Calculated properties

Q: What does HSE06 give for the Si_Hf–Nb_Hf pair in monoclinic hafnium oxide (charge -2, spin 1/2, about C1 symmetry, nucleus: O with 1 Si at 1.65 Å, 1 Hf at 2.11 Å and 1 Nb at 2.16 Å, 2.16 Å from the atom with the most spin) (remark: may be spin-contaminated)?
A: The net p spin on the atom (in its PAW sphere) is -0.030 electrons.

Task: estimate the HSE06 result for the Si_Al–Hf_Al pair in θ-alumina (charge +1, spin 1/2, on the Al site with 4 O at a mean 1.77 Å and the Al site with 6 O at a mean 1.93 Å, about Cs symmetry, nucleus: O with 3 Al at 1.78 to 1.84 Å, 3.14 Å from the atom with the most spin) (remark: this charge is never the stable one).
Answer: net p spin on the atom (in its PAW sphere) 0.042 electrons

Task: estimate the HSE06 result for the Si_Y–Ge_Y pair in C-type yttrium oxide (charge +1, spin 1/2, on the Y site with 6 O at a mean 2.28 Å and the Y site with 6 O at a mean 2.28 Å, about C1 symmetry, nucleus: O with 1 Ge at 1.89 Å and 3 Y at 2.37 to 2.47 Å, 1.89 Å from the atom with the most spin) (remark: this charge is never the stable one).
Answer: net p spin on the atom (in its PAW sphere) 0.083 electrons

Task: estimate the HSE06 result for the Zn_In–Ge_In pair in bixbyite indium oxide (charge +1, spin 1/2, on the In site with 6 O at a mean 2.18 Å and the In site with 6 O at a mean 2.19 Å, about C1 symmetry, nucleus: O with 1 Zn at 2.04 Å and 3 In at 2.24 to 2.27 Å, 2.61 Å from the atom with the most spin) (remark: a lower, rearranged state exists).
Answer: net p spin on the atom (in its PAW sphere) 0.183 electrons

Task: estimate the HSE06 result for Be on Ga's site next to a vacancy of Ga in wurtzite GaN (space group P63mc) (charge -1, spin 3/2, about C1 symmetry, nucleus: N with 3 Ga at 1.92 to 1.93 Å, 3.62 Å from the atom with the most spin, mean of 2 alike).
Answer: net p spin on the atom (in its PAW sphere) 0.525 electrons

Task: estimate the HSE06 result for the V_N–B_Al pair in 2H-aluminum nitride (charge +2, spin 1/2, about Cs symmetry, nucleus: N with 4 Al at 1.85 to 1.92 Å, 1.85 Å from the atom with the most spin, mean of 2 alike).
Answer: net p spin on the atom (in its PAW sphere) 0.018 electrons

Q: What does HSE06 give for Os_Ti in tetragonal strontium titanate (space group I4/mcm, #140) (charge +3, spin 1/2, about C1 symmetry, nucleus: O with 1 Os at 1.89 Å, 1 Ti at 2.12 Å and 2 Sr at 2.76 to 2.82 Å, 1.89 Å from the atom with the most spin, mean of 2 alike) (remark: some of the distortion may be the host's own)?
A: The net p spin on the atom (in its PAW sphere) is 0.072 electrons.

Task: estimate the HSE06 result for the Sn_Zn–Cu_Zn pair in zincite (zinc oxide) (charge +2, spin 1/2, about C1 symmetry, nucleus: O with 1 Cu at 1.89 Å and 3 Zn at 1.95 to 2.01 Å, 1.89 Å from the atom with the most spin).
Answer: net p spin on the atom (in its PAW sphere) 0.054 electrons

Q: What does HSE06 give for the V_O–C_O pair in β-gallium oxide (charge -1, spin 1/2, on the O site with 3 Ga at a mean 1.91 Å and the O site with 4 Ga at a mean 2.01 Å, about Cs symmetry, nucleus: O with 3 Ga at 1.83 to 1.95 Å, 3.53 Å from the atom with the most spin, mean of 2 alike) (remark: this charge is never the stable one)?
A: The net p spin on the atom (in its PAW sphere) is 0.006 electrons.

Q: What does HSE06 give for the F_O–F_O pair in HZO (space group Pc, #7) (polar orthorhombic phase, Hf and Zr in alternate (001) planes, charge -1, spin 1/2, on the O site with 1 Hf and 2 Zr at a mean 2.11 Å and the O site with 1 Hf and 2 Zr at a mean 2.11 Å, about C1 symmetry, nucleus: O with 2 Hf at 2.12 to 2.23 Å and 2 Zr at 2.12 to 2.26 Å, 3.85 Å from the atom with the most spin) (remark: this charge is never the stable one)?
A: The net p spin on the atom (in its PAW sphere) is 0.014 electrons.

Task: estimate the HSE06 result for Si on B's site next to a vacancy of B in BN (space group F-43m) (charge 0, spin 1, about Cs symmetry, nucleus: N with 3 B at 1.52 to 1.53 Å, with the most spin).
Answer: net p spin on the atom (in its PAW sphere) 0.484 electrons

Q: What does HSE06 give for B on Si's site next to F on O's site in HfSiO4 (space group I41/amd) (charge +1, spin 1/2, about Cs symmetry, nucleus: O with 1 B at 1.43 Å and 2 Hf at 2.38 to 2.50 Å, with the most spin)?
A: The net p spin on the atom (in its PAW sphere) is 0.650 electrons.

Q: What does HSE06 give for the Ge_Zr–F_O pair in monoclinic zirconia (charge 0, spin 1/2, on the O site with 3 Zr at a mean 2.09 Å, about C1 symmetry, nucleus: O with 1 Ge at 1.83 Å and 2 Zr at 2.07 to 2.17 Å, 1.83 Å from the atom with the most spin) (remark: this charge is never the stable one)?
A: The net p spin on the atom (in its PAW sphere) is 0.055 electrons.

Q: What does HSE06 give for F on O's site next to Ga on Sn's site in rutile SnO2 (space group P42/mnm) (charge +1, spin 1/2, about Cs symmetry, nucleus: O with 1 Ga at 2.18 Å and 2 Sn at 2.20 to 2.21 Å, with the most spin)?
A: The net p spin on the atom (in its PAW sphere) is 0.719 electrons.

Task: estimate the HSE06 result for the V_O–Li_Mg pair in rock-salt magnesium oxide (charge 0, spin 1/2, about C4v symmetry, nucleus: O with 6 Mg at 2.09 to 2.13 Å, 3.67 Å from the atom with the most spin, mean of 4 alike).
Answer: net p spin on the atom (in its PAW sphere) 0.013 electrons

Q: What does HSE06 give for the Sn_Si–S_O pair in α-quartz silica (charge +1, spin 1/2, about C1 symmetry, nucleus: O with 2 Si at 1.58 to 1.63 Å, 3.01 Å from the atom with the most spin)?
A: The net p spin on the atom (in its PAW sphere) is 0.024 electrons.